Computed values

Compound	System	Method	Remark	Result
isolated Ca⁰–Re⁰ atom pair	lowest electronic state found, head-on collision, by centre-of-mass energy	scalar-relativistic ωB97M-V	not checked against measurements; lacks spin-orbit coupling, which matters here	distance of closest approach (at 1 eV) 2.223 Å; distance of closest approach (at 3 eV) 1.866 Å; distance of closest approach (at 10 eV) 1.585 Å; distance of closest approach (at 30 eV) 1.343 Å; distance of closest approach (at 100 eV) 1.074 Å
isolated Xe⁰–Ta⁰ atom pair	lowest electronic state found, spin-unrestricted	scalar-relativistic r2SCAN	-	expectation value of S² (0.4 Å apart) 0.76; expectation value of S² (0.45 Å apart) 0.92; expectation value of S² (0.5 Å apart) 1.75; expectation value of S² (0.6 Å apart) 0.75; expectation value of S² (0.7 Å apart) 0.77; expectation value of S² (0.8 Å apart) 0.76
Zn2SiO4 in the amorphous state	reaction Si-O + HF → Si-F + H-O of one molecule with one Si-O bond, at one 1.61 Å bond picked as typical, with the attacked Si bonded to 4 O, and the leaving O to 1 Si and 2 Zn at angles of 130° and 139° to the bond	PBE0-D3(BJ) on r2SCAN+rVV10 geometries	a learned potential made the glass; the molecule splits at another bond first; the attacked bond doesn't fully break	computed gap of the cell at Γ (in the product) 4.88 eV
P21/c-phase HfO2 with 6.25% of cation sites Y, 3.12% of cation sites Si and 1.56% of O sites vacant to compensate charge	stress-free, one quasi-random Hf29Y2SiO63 cell	LDA	-	mean static permittivity (at fixed strain) 17.3; lowest principal static permittivity (at fixed strain) 14.7; middle principal static permittivity (at fixed strain) 17.4; highest principal static permittivity (at fixed strain) 19.8